Calculated properties

iridium thermal ALD on the Ir(111) surface by alternating IrF6 and SiH4 pulses, doses: 10 Pa for 2 s then 100 Pa for 10 s, with 5 s purges
functional: a mean-field microkinetic model on r²SCAN+rVV10//rev-vdW-DF2 (worse than guessing on published processes)
remark: this model missed its lab check; some by-products' volatility is assumed; no growth of Ir, with solid Ir3Si4 favoured; that may be false, as this functional puts deposition too far uphill
net number of Ir atoms deposited per unit area per cycle at 100 °C: 0.00 atoms/nm²